DFT results

When Ac1 Bi1 F4 O1 in No. 156 is calculated with DFT (r2SCAN), the density ρ is 7.71 g/cm3, the decomposition energy (negative if stable) is 170 meV atom⁻¹ and the cohesive energy is 5.02 eV atom⁻¹.
We ran r²SCAN+rVV10 on lutetium niobium oxide (LuNbO₃) in No. 57 and found that its atomic volume is 12.1 Å^3/atom.
When chalcopyrite AgInS2 in I-42d is calculated with DFT (r2SCAN), the formation energy per atom is -0.58 eV atom⁻¹.
When FeB3 in P21/m is calculated with DFT (r2SCAN), the shear modulus is 230 GPa and the Young's modulus (Y) is 543 GPa.
We ran r²SCAN+rVV10 on B1 Cs1 Pb1 Se3 in No. 194 and found that its formation energy per atom is -0.62 eV atom⁻¹.
We ran DFT (r2SCAN) on the (1 1 0) surface of intermetallic MnFe₃ in No. 225 and found that its surface energy per unit area is 2.16 J/m2.
When As2 Ge1 Se5 in No. 166 (non-spin-polarized) is calculated with r²SCAN+rVV10, the density ρ is 5.60 g/cm3, the cohesive energy is 3.08 eV atom⁻¹ and the electronic density of states at the Fermi level N(E_F) is 0.218 per eV per atom.
Experimentally, VO2 (P21/c) has a formation enthalpy of -342 kcal/mol for V2O4 (298 K). When vanadium dioxide(M) is calculated with DFT (r2SCAN), the formation energy per atom is -2.62 eV atom⁻¹.
When Ba2 Ge1 P4 Si1 in No. 5 is calculated with DFT (r2SCAN), the atomic volume is 26.3 Å^3/atom.
We ran r²SCAN+rVV10 on TlAgMoS4 in I-4 and found that its atomic volume is 24.9 Å^3/atom.
When the (2 1 1) surface of triiron silicide (Fe₃Si) in No. 223 is calculated with DFT (r2SCAN), the surface energy per unit area is 2.08 J/m2.
When intermetallic NiPd₂Zn in No. 123 (double counting: fixed, bands: r2scan, kelvin: 600) is calculated with r²SCAN+DMFT at 600 K with a fixed double counting, paramagnetic, the E_g (DMFT, paramagnetic) is 0.0 eV, the maximum persistent local moment μ_loc (one Cartesian component, paramagnetic DMFT) is 0.62 μB and the largest instantaneous local magnetic moment along one axis from DMFT is 1.01 μB.
When thallium molybdenum selenide (Tl₂MoSe₄) in No. 28 is calculated with DFT (r2SCAN), the atomic volume is 25.9 Å^3/atom.
When intermetallic Li₂TlBi in No. 166 is calculated with r²SCAN+rVV10, the atomic volume is 22.6 Å^3/atom.
We ran DFT (r2SCAN) on B12 Mn1 Si2 in No. 62 and found that its density ρ is 2.86 g/cm3, its decomposition energy (negative if stable) is 14 meV atom⁻¹ and its cohesive energy is 5.88 eV atom⁻¹.
When nickel manganese oxide (NiMnO₃) in No. 52 is calculated with r²SCAN+U, the K_0 is 150 GPa.
We ran DFT (r2SCAN) on manganese niobium nitride (MnNbN) in No. 129 and found that its formation energy per atom is -0.81 eV atom⁻¹.
When Fe2O(O2)2 in I422 (transition: Néel) is calculated with HSE06 fit to orders, the T_N^MF (HSE06, energy mapping) is 1095 K, the θ_CW (HSE06, fit to magnetic configurations) is -1287 K, the magnon bandwidth W from a fit to HSE06 energies of magnetic configurations is 120 meV and the magnon velocity from HSE06 energy mapping is 46.1 km/s.
We ran r²SCAN+rVV10 on La3As4 in P-1 and found that its formation energy per atom is -1.52 eV atom⁻¹.
When chromium niobium oxide (Cr₂NbO₆) in No. 136 is calculated with r²SCAN+U, the formation energy per atom is -2.51 eV atom⁻¹.
Experiment gives MgO (Fm-3m) a formation enthalpy of -597.98 kJ/mol (298 K, fine-crystalline). We ran DFT (r2SCAN) on B4 magnesium oxide and found that its formation energy per atom is -2.86 eV atom⁻¹.
We ran r²SCAN+rVV10 on AgHg2AlSe4 in I-42m and found that its shear modulus is 14 GPa and its Young's modulus (Y) is 39 GPa.
We ran DFT (r2SCAN) on boron sulfide (B₂S₃) in No. 199 and found that its magnetic moment is 0.00 Bohr magnetons per atom.
When scandium vanadium telluride (Sc₂VTe₅) in No. 5 is calculated with r²SCAN+rVV10, the atomic volume is 28.3 Å^3/atom.
When As1 Fe1 O6 Y1 in No. 14 is calculated with r²SCAN+U+rVV10 (remark: the magnetic order is undecided), the highest magnetic moment on any atom is 3.75 μB, the spontaneous magnetization is 0.06 T and the magnetic energy difference ΔE = E_other − E_FM (lowest-energy other order) is -167 meV per magnetic atom.
We ran DFT (r2SCAN) on cesium platinum germanide (CsPt₂Ge₂) in No. 69 and found that its atomic volume is 26.4 Å^3/atom.
When N1 Se4 Sr1 V3 in No. 51 is calculated with DFT (r2SCAN), the density ρ is 5.18 g/cm3, the decomposition energy (negative if stable) is 87 meV atom⁻¹ and the cohesive energy is 4.71 eV atom⁻¹.
We ran DFT (r2SCAN) on As1 Ga1 Mg1 Po1 in No. 160 and found that its K_0 is 45 GPa.
In the lab, MgSe (NaCl type (B1), Fm-3m) shows a formation enthalpy of -272 kJ/mol (298 K). When magnesium selenide (MgSe) in No. 194 (non-spin-polarized) is calculated with r²SCAN+rVV10, the formation energy per atom is -1.41 eV atom⁻¹.
We ran r²SCAN+U on lutetium copper cobalt oxide (LuCuCo₂O₄) in No. 164 and found that its magnetic moment is 0.00 Bohr magnetons per atom.
When indium tin oxide (In₂SnO₂) in No. 147 is calculated with r²SCAN+rVV10, the magnetic moment is 0.00 Bohr magnetons per atom.
We ran DFT (r2SCAN) on the (0 1 1) surface of barium germanide (Ba₂Ge) in No. 62 and found that its surface energy per unit area is 0.49 J/m2.